We ran PBEsol ΔSCF on r²SCAN+rVV10 geometries on a surface In atom (bonded to 4 O, and to O of the adsorbate; 1.2 Å below the adsorbate-free surface's top heavy atom) beside reacted hexafluoroacetylacetone (enol) (split into C5HF6O2 (on In and Zn) and H (on O)) on bare amorphous InGaZnO4 (coverage 0.86 per nm²) (remark: its lab check passed, but had no case like this; one small patch, and a learned potential made the glass; other products may be lower) and found that its indium 3d5/2 core-electron binding energy shift (ΔCEBE) from the same level in the substrate is 0.54 eV.